DFT results

| Formula | Symmetry | Case | Method | Electronic density of states near the Fermi level (within about 0.4 eV) [states/eV per atom] | Degree of spin polarisation around E$_F$ [%] | Largest local spin magnetic moment μ$_{spin}$ [Bohr magnetons] | E$_{strain}$ [meV per atom] | Average in-plane stress (σ$_{xx}$ + σ$_{yy}$)/2 (tensile > 0) [GPa] |
|---|---|---|---|---|---|---|---|---|
| VO2 | I4/mmm | +1% biaxial strain in the (100) plane | DFT-PBEsol | 0.509 | 45.78 | 0.713 | 0.618 | 0.465 |